At the ωB97M-V//ωB97X-D3(BJ) level, gaseous Re(NH2) (name: amidorhenium) shows a Re 6s component of the MO emptied upon vertical ionization of 76 %, a Re 5d component of the MO emptied upon vertical ionization of 22 % and a root-mean-square radius of the orbital emptied on vertical ionisation of 1.8 angstrom.